{"formula": "3C-SiC", "sg": "F-43m", "case": "Sb on C's site, with the pure elements as reservoirs", "xc": "rev-vdW-DF2 with HSE06 band edges", "remark": "not converged with the cell's size; not checked against measurements", "defect formation energy E^f for a mid-gap Fermi level [eV]": 6.45, "equilibrium charge state for a mid-gap Fermi level [e]": 1}
{"formula": "alpha-aluminum oxide", "sg": "R-3c, no. 167", "case": "arsenic dopant on an aluminum site (As(Al)), with the pure elements as reservoirs", "xc": "r²SCAN with HSE06 band edges", "remark": "not checked against measurements", "defect formation energy E^f for a mid-gap Fermi level [eV]": 8.11, "equilibrium charge state for a mid-gap Fermi level [e]": 0.00}
{"formula": "m-zirconium dioxide", "case": "interstitial boron (B(i)), with the pure elements as reservoirs", "xc": "HSE", "remark": "a lower state may be missing; not checked against measurements", "defect formation energy E^f for a mid-gap Fermi level [eV]": -1.02, "equilibrium charge state for a mid-gap Fermi level [e]": 3, "energy of formation for net charge +3 with the electron chemical potential at the VBM [eV]": -8.92, "energy of formation for net charge +1 with the electron chemical potential at the VBM [eV]": -0.88, "energy of formation for net charge -1 with the electron chemical potential at the VBM [eV]": 8.72}
{"formula": "ordered Sc0.125Al0.875N", "sg": "Cm, no. 8", "case": "phosphorus dopant on a scandium site (P(Sc)), an ordered alloy, with the pure elements as reservoirs", "xc": "r²SCAN with HSE06 band edges", "remark": "not checked against measurements", "defect formation energy E^f for a mid-gap Fermi level [eV]": 2.31, "equilibrium charge state for a mid-gap Fermi level [e]": 2}
{"formula": "alpha-silicon nitride", "case": "strontium dopant on a silicon site (Sr(Si)), on the 6c site with 4 N neighbours at a mean 1.74 Å, with the pure elements as reservoirs", "xc": "r²SCAN with HSE06 band edges + a polaron self-interaction correction", "remark": "not converged with the cell's size; not checked against measurements", "defect formation energy E^f for a mid-gap Fermi level [eV]": 4.07, "equilibrium charge state for a mid-gap Fermi level [e]": -1}
{"formula": "zinc blende cadmium sulphide", "case": "magnesium dopant on a cadmium site (Mg(Cd)), with the pure elements as reservoirs", "xc": "HSE", "remark": "not checked against measurements", "defect formation energy E^f for a mid-gap Fermi level [eV]": -1.58, "equilibrium charge state for a mid-gap Fermi level [e]": 0.00, "energy of formation for net charge 0 with the electron chemical potential at the VBM [eV]": -1.58}
{"formula": "beta-Ga2O3", "sg": "C2/m", "case": "F on O's site, on the 4i site with 3 Ga neighbours at a mean 1.91 Å, with the pure elements as reservoirs", "xc": "rev-vdW-DF2 with HSE06 band edges", "remark": "not checked against measurements", "defect formation energy E^f for a mid-gap Fermi level [eV]": -1.26, "equilibrium charge state for a mid-gap Fermi level [e]": 1}
{"formula": "AlSb", "sg": "F-43m", "case": "Co on Al's site, with the pure elements as reservoirs", "xc": "HSE", "remark": "a hybrid suits this metal reservoir poorly; not checked against measurements", "defect formation energy E^f for a mid-gap Fermi level [eV]": 0.63, "equilibrium charge state for a mid-gap Fermi level [e]": -1, "energy of formation for net charge 0 with the electron chemical potential at the VBM [eV]": 1.31, "energy of formation for net charge -1 with the electron chemical potential at the VBM [eV]": 1.50, "energy of formation for net charge -2 with the electron chemical potential at the VBM [eV]": 3.24}
{"formula": "2H-MoS2", "sg": "P63/mmc", "case": "W on Mo's site, with the pure elements as reservoirs", "xc": "HSE", "remark": "a hybrid suits this metal reservoir poorly; not checked against measurements", "defect formation energy E^f for a mid-gap Fermi level [eV]": 0.16, "equilibrium charge state for a mid-gap Fermi level [e]": 0.00, "energy of formation for net charge 0 with the electron chemical potential at the VBM [eV]": 0.16}
{"formula": "Al3YN4", "sg": "Cm, no. 8", "case": "sodium dopant on an aluminum site (Na(Al)), an ordered alloy, on the 2a site with 4 N neighbours at a mean 1.95 Å, with the pure elements as reservoirs", "xc": "r²SCAN with HSE06 band edges", "remark": "not converged with the cell's size; not checked against measurements", "defect formation energy E^f for a mid-gap Fermi level [eV]": 4.54, "equilibrium charge state for a mid-gap Fermi level [e]": -2}
{"formula": "tetragonal PTO", "case": "yttrium dopant on a titanium site (Y(Ti)), with the pure elements as reservoirs", "xc": "rev-vdW-DF2 with HSE06 band edges", "remark": "not checked against measurements", "defect formation energy E^f for a mid-gap Fermi level [eV]": 0.24, "equilibrium charge state for a mid-gap Fermi level [e]": -1}
{"formula": "inverse spinel zinc orthostannate", "sg": "P4_122, no. 91", "case": "silicon dopant on a zinc site (Si(Zn)), on the 4c site with 4 O neighbours at a mean 1.99 Å, with the pure elements as reservoirs", "xc": "r²SCAN with HSE06 band edges", "remark": "not checked against measurements", "defect formation energy E^f for a mid-gap Fermi level [eV]": -4.22, "equilibrium charge state for a mid-gap Fermi level [e]": 2}
{"formula": "YAG (yttrium aluminum garnet)", "case": "phosphorus dopant on an yttrium site (P(Y)), with the pure elements as reservoirs", "xc": "rev-vdW-DF2 with HSE06 band edges", "remark": "not checked against measurements", "defect formation energy E^f for a mid-gap Fermi level [eV]": 8.15, "equilibrium charge state for a mid-gap Fermi level [e]": 0.00}
{"formula": "cubic Y2O3", "sg": "Ia-3", "case": "Hf on Y's site, on the 24d site with 6 O neighbours at a mean 2.28 Å, with the pure elements as reservoirs", "xc": "HSE", "remark": "a lower state may be missing; a hybrid suits this metal reservoir poorly; not checked against measurements", "defect formation energy E^f for a mid-gap Fermi level [eV]": -0.52, "equilibrium charge state for a mid-gap Fermi level [e]": 1, "energy of formation for net charge +1 with the electron chemical potential at the VBM [eV]": -3.35}
{"formula": "B1 magnesia", "case": "aluminum dopant on a magnesium site (Al(Mg)), with the pure elements as reservoirs", "xc": "HSE", "remark": "not checked against measurements", "defect formation energy E^f for a mid-gap Fermi level [eV]": -0.49, "equilibrium charge state for a mid-gap Fermi level [e]": 1, "energy of formation for net charge +1 with the electron chemical potential at the VBM [eV]": -3.75}
{"formula": "FeSi-type ruthenium monosilicide", "case": "chlorine dopant on a silicon site (Cl(Si)), with the pure elements as reservoirs", "xc": "rev-vdW-DF2 with HSE06 band edges", "remark": "an unsure finite-size correction; not checked against measurements", "defect formation energy E^f for a mid-gap Fermi level [eV]": 3.77, "equilibrium charge state for a mid-gap Fermi level [e]": 1}
{"formula": "rutile germanium oxide", "sg": "No. 136", "case": "cerium replacing germanium, each chemical potential set to the energy per atom of the pure element", "xc": "rev-vdW-DF2 with HSE06 band edges", "remark": "not checked against measurements", "defect formation energy E^f for a mid-gap Fermi level [eV]": -1.52, "equilibrium charge state for a mid-gap Fermi level [e]": 0.00}
{"formula": "B-tantala", "sg": "C2/c, no. 15", "case": "lithium dopant on a tantalum site (Li(Ta)), with the pure elements as reservoirs", "xc": "rev-vdW-DF2 with HSE06 band edges", "remark": "not checked against measurements", "defect formation energy E^f for a mid-gap Fermi level [eV]": 7.71, "equilibrium charge state for a mid-gap Fermi level [e]": -4}
{"formula": "ordered Ga0.125Al0.875N", "sg": "Cm, no. 8", "case": "interstitial nickel (Ni(i)), an ordered alloy, with the pure elements as reservoirs", "xc": "HSE", "remark": "a lower state may be missing; a hybrid suits this metal reservoir poorly; not checked against measurements", "defect formation energy E^f for a mid-gap Fermi level [eV]": 4.47, "equilibrium charge state for a mid-gap Fermi level [e]": 1, "energy of formation for net charge +2 with the electron chemical potential at the VBM [eV]": 0.03, "energy of formation for net charge +1 with the electron chemical potential at the VBM [eV]": 1.85, "energy of formation for net charge 0 with the electron chemical potential at the VBM [eV]": 4.75, "energy of formation for net charge -2 with the electron chemical potential at the VBM [eV]": 14.88}
{"formula": "ordered Ge0.25Si0.75", "sg": "P-4m2, no. 115", "case": "interstitial carbon (C(i)), an ordered alloy, with the pure elements as reservoirs", "xc": "r²SCAN with HSE06 band edges", "remark": "a lower state may be missing; not checked against measurements", "defect formation energy E^f for a mid-gap Fermi level [eV]": 3.39, "equilibrium charge state for a mid-gap Fermi level [e]": 0.00}
{"formula": "CuAu-ordered Ga0.5Al0.5As", "case": "magnesium dopant on a gallium site (Mg(Ga)), an ordered alloy, with the pure elements as reservoirs", "xc": "rev-vdW-DF2 with HSE06 band edges", "remark": "not checked against measurements", "defect formation energy E^f for a mid-gap Fermi level [eV]": -0.08, "equilibrium charge state for a mid-gap Fermi level [e]": -1}
{"formula": "Si2CN4 (silicon carbodiimide nitride)", "sg": "Aea2, no. 41", "case": "interstitial lithium (Li(i)), with the pure elements as reservoirs", "xc": "HSE", "remark": "a lower state may be missing; not checked against measurements", "defect formation energy E^f for a mid-gap Fermi level [eV]": -0.81, "equilibrium charge state for a mid-gap Fermi level [e]": 1, "energy of formation for net charge +1 with the electron chemical potential at the VBM [eV]": -3.71}
{"formula": "cubic aluminium phosphide", "case": "interstitial molybdenum (Mo(i)), with the pure elements as reservoirs", "xc": "rev-vdW-DF2 with HSE06 band edges", "remark": "a lower state may be missing; not checked against measurements", "defect formation energy E^f for a mid-gap Fermi level [eV]": 2.86, "equilibrium charge state for a mid-gap Fermi level [e]": 0.00}
{"formula": "cubic STO", "case": "carbon dopant on a titanium site (C(Ti)), with the pure elements as reservoirs", "xc": "HSE", "remark": "a hybrid suits this metal reservoir poorly; not checked against measurements", "defect formation energy E^f for a mid-gap Fermi level [eV]": 7.18, "equilibrium charge state for a mid-gap Fermi level [e]": 0.00, "energy of formation for net charge +4 with the electron chemical potential at the VBM [eV]": 3.04, "energy of formation for net charge 0 with the electron chemical potential at the VBM [eV]": 7.18}
{"formula": "bixbyite dysprosia", "case": "antimony dopant on a dysprosium site (Sb(Dy)), on the 8a site with 6 O neighbours at a mean 2.28 Å, with the pure elements as reservoirs", "xc": "r²SCAN with HSE06 band edges", "remark": "the guest's 4f shell is frozen; not checked against measurements", "defect formation energy E^f for a mid-gap Fermi level [eV]": 5.89, "equilibrium charge state for a mid-gap Fermi level [e]": 2}
{"formula": "α-stannous oxide", "sg": "P4/nmm, no. 129", "case": "boron dopant on an oxygen site (B(O)), with the pure elements as reservoirs", "xc": "r²SCAN+rVV10 with HSE06 band edges", "remark": "an unsure finite-size correction; not checked against measurements", "defect formation energy E^f for a mid-gap Fermi level [eV]": 6.51, "equilibrium charge state for a mid-gap Fermi level [e]": 2}
{"formula": "HfZrO4", "sg": "P21", "case": "W on Zr's site, an ordered alloy, with the pure elements as reservoirs", "xc": "rev-vdW-DF2 with HSE06 band edges", "remark": "not checked against measurements", "defect formation energy E^f for a mid-gap Fermi level [eV]": 4.94, "equilibrium charge state for a mid-gap Fermi level [e]": 2}
{"formula": "α-arsenic selenide", "case": "aluminum dopant on an arsenic site (Al(As)), on the 4e site with 3 Se neighbours at a mean 2.42 Å, with the pure elements as reservoirs", "xc": "HSE", "remark": "not checked against measurements", "defect formation energy E^f for a mid-gap Fermi level [eV]": -1.48, "equilibrium charge state for a mid-gap Fermi level [e]": 0.00, "energy of formation for net charge 0 with the electron chemical potential at the VBM [eV]": -1.48}
{"formula": "ζ-niobium(V) oxide", "case": "titanium dopant on a niobium site (Ti(Nb)), with the pure elements as reservoirs", "xc": "rev-vdW-DF2 with HSE06 band edges", "remark": "not checked against measurements", "defect formation energy E^f for a mid-gap Fermi level [eV]": 0.41, "equilibrium charge state for a mid-gap Fermi level [e]": -1}
{"formula": "ferroelectric orthorhombic hafnia", "case": "interstitial cobalt (Co(i)), with the pure elements as reservoirs", "xc": "rev-vdW-DF2 with HSE06 band edges", "remark": "a lower state may be missing; not checked against measurements", "defect formation energy E^f for a mid-gap Fermi level [eV]": 3.68, "equilibrium charge state for a mid-gap Fermi level [e]": 1}
{"formula": "wurtzite beryllia", "sg": "P6_3mc, no. 186", "case": "tantalum dopant on a beryllium site (Ta(Be)), with the pure elements as reservoirs", "xc": "HSE", "remark": "a hybrid suits this metal reservoir poorly; not checked against measurements", "defect formation energy E^f for a mid-gap Fermi level [eV]": 7.85, "equilibrium charge state for a mid-gap Fermi level [e]": 1, "energy of formation for net charge +3 with the electron chemical potential at the VBM [eV]": -4.54, "energy of formation for net charge +2 with the electron chemical potential at the VBM [eV]": -1.30, "energy of formation for net charge +1 with the electron chemical potential at the VBM [eV]": 3.07, "energy of formation for net charge 0 with the electron chemical potential at the VBM [eV]": 9.77}
{"formula": "cubic Sc2O3", "sg": "Ia-3", "case": "As on O's site, with the pure elements as reservoirs", "xc": "rev-vdW-DF2 with HSE06 band edges", "remark": "not checked against measurements", "defect formation energy E^f for a mid-gap Fermi level [eV]": 8.09, "equilibrium charge state for a mid-gap Fermi level [e]": 1}